First-principles data

Y3AlVS7 (P63); r2SCAN; magnetic moment 0.0 μB/atom